First-principles data

With HSE06, we obtain for the (11-20) surface of Sr2P (R-3m) (8.9 Å film) (remark: doubtful: it includes the strain energy of another functional's geometry) a surface energy of 0.58 J/m2.
With r²SCAN+SOC, we obtain for the (100) surface of BaCuSi (P4/nmm) (4.2 Å film) (remark: doubtful: it includes the strain energy of another functional's geometry) a surface energy of 0.76 J/m2.
Calculations on the (010) La₂CuSi₂ surface (C2/m) (4.2 Å thick film) with r²SCAN yield a surface energy of 1.19 J/m2.
With HSE12s, we obtain for the (010) Ba₆IrO₂ surface (C2/m) (8.7 Å thick film) (remark: doubtful: it includes the strain energy of another functional's geometry) a surface energy of 0.32 J/m2.
With r²SCAN, we obtain for the (010) surface of CuPdBiSe3 (P212121) (11.9 Å film) a surface energy of 0.55 J/m2.
Calculations on the (101̄0) Sr₂LaAg₆ surface (P6/mmm) (21.3 Å thick film) with HSE06 (remark: doubtful: it includes the strain energy of another functional's geometry) yield a surface energy of 0.67 J/m2.
With HSE06, we obtain for the (100) Rh₄Ni₅ surface (I4/mmm) (11.6 Å thick film) (remark: doubtful: it includes the strain energy of another functional's geometry) a surface energy of 1.85 J/m2.
With PET-OMat-S (machine-learned potential), we obtain for the (110) Ta₃Mo₂Fe surface (P4/mmm) (4.5 Å thick film) a surface energy of 2.47 J/m2.
Calculations on the (001) ScNbGe surface (P4/nmm) (14.8 Å thick film) with SCAN+rVV10 (remark: doubtful: it includes the strain energy of another functional's geometry) yield a surface energy of 1.28 J/m2.
With GGA-PBEsol, we obtain for the (110) La₂STe₂ surface (Cmc2₁) (8.7 Å thick film) a surface energy of 0.71 J/m2.
Calculations on the (10-10) surface of Hf2IrAl3 (P63/mmc) (13.5 Å film) with r²SCAN yield a surface energy of 1.80 J/m2.
Calculations on the (110) surface of LaNb2O6 (C2/m) (3.7 Å film) with SevenNet-l3i5 (machine-learned potential) yield a surface energy of 0.61 J/m2.
With WC, we obtain for the (101̄0) Sc₄AgIn₂Ga surface (R3̄m) (4.2 Å thick film) (remark: doubtful: it includes the strain energy of another functional's geometry) a surface energy of 1.41 J/m2.
With HSEsol, we obtain for the (100) surface of Pt2Sn (I4/mmm) (9.8 Å film) (remark: doubtful: it includes the strain energy of another functional's geometry) a surface energy of 1.51 J/m2.
With WC, we obtain for the (110) surface of Rh3Cu7 (C2/m) (14.1 Å film) (remark: doubtful: it includes the strain energy of another functional's geometry) a surface energy of 2.41 J/m2.
Calculations on the (010) SrAg₂In₅ surface (Immm) (12.2 Å thick film) with PET-MAD-S 1.6 (machine-learned potential) yield a surface energy of 0.73 J/m2.
Calculations on the (101̄0) ScHfP₂ surface (R3̄m) (6.4 Å thick film) with optB86b-vdW (remark: doubtful: it includes the strain energy of another functional's geometry) yield a surface energy of 2.29 J/m2.
With SevenNet-0 (machine-learned potential), we obtain for the (110) surface of Ti4RhAg (P4/mmm) (6.4 Å film) a surface energy of 1.65 J/m2.
Calculations on the (101) CuAl₂Se₄ surface (I4̄2m) (14.3 Å thick film) with optB86b-vdW (remark: doubtful: it includes the strain energy of another functional's geometry) yield a surface energy of 0.75 J/m2.
With MACE-MPA-0 (machine-learned potential), we obtain for the (110) manganese(II) pyroarsenate surface (C2/m) (5.2 Å thick film) (remark: not the ground state) a surface energy of 0.51 J/m2.
Calculations on the (110) Hf₄ZrRh surface (P4/mmm) (6.8 Å thick film) with r²SCAN yield a surface energy of 1.77 J/m2.
With SevenNet-l3i5 (machine-learned potential), we obtain for the (100) Zr₂PdGe₂ surface (P4/mbm) (6.6 Å thick film) a surface energy of 1.50 J/m2.
With HSE06, we obtain for the (100) Cd₃Se₂Te surface (Imm2) (13.2 Å thick film) a surface energy of 0.27 J/m2.
With GGA-PBEsol, we obtain for the (112̄0) PbVAsO₆ surface (P312) (5.0 Å thick film) a surface energy of 0.31 J/m2.
Calculations on the (110) Ta₂MoCo surface (P4/mmm) (6.7 Å thick film) with GGA-PBEsol yield a surface energy of 2.74 J/m2.
Calculations on the (100) Mg₆AuGa surface (I4/mmm) (4.9 Å thick film) with r²SCAN yield a surface energy of 0.68 J/m2.
With r²SCAN+rVV10, we obtain for the (11-20) surface of NiAg2Cu4 (R3m) (5.3 Å film) (remark: doubtful: it includes the strain energy of another functional's geometry) a surface energy of 1.66 J/m2.
With MACE-MPA-0 (machine-learned potential), we obtain for the (112̄0) CoNiAl₆ surface (R3m) (6.9 Å thick film) a surface energy of 1.16 J/m2.
With HSE06, we obtain for the (10-10) surface of Zr2Sn (P63/mmc) (8.7 Å film) (remark: doubtful: it includes the strain energy of another functional's geometry) a surface energy of 1.80 J/m2.
With HSEsol, we obtain for the (001) Au₅Zn₂Ga₂ surface (C2/m) (10.5 Å thick film) (remark: doubtful: it includes the strain energy of another functional's geometry) a surface energy of 0.68 J/m2.
Calculations on the (112̄0) MoSiC₂ surface (R3m) (9.3 Å thick film) with GGA-PBEsol yield a surface energy of 2.08 J/m2.
Calculations on the (110) Hf₂RuRh surface (Fm3̄m) (4.6 Å thick film) with MACE-MPA-0 (machine-learned potential) yield a surface energy of 1.68 J/m2.